DFT results

HSE06 predicts that NiV5(PO4)6 in P1 has a computed Eg (direct) of 0.68 eV.